DFT results

At the r2SCAN level, CoPd7 (Fm-3m) shows a spin polarisation near the Fermi level of -45.89 %, a shear modulus (Hill average) of 66.06 GPa, a Young's modulus (Hill average) of 176.8 GPa, an elastic constant C11 of 237.2 GPa, an elastic constant C12 of 154.1 GPa and an elastic constant C44 of 90.14 GPa.
At the r2SCAN+D3(BJ) level, VReS3Se (P3m1) (lattice parameters set to WReS3Se values) shows a spin polarisation near the Fermi level of -4.17 % and a largest spin moment on one atom of 0.825 μB.
According to rVV10, ZrNb2ReS8 (P3m1) has a spin polarisation near the Fermi level of -6.87 % and a largest spin moment on one atom of 0.326 μB.
At the r2SCAN level, LiBa2TiO6 (Fm-3m) shows a spin polarisation near the Fermi level of -100 %.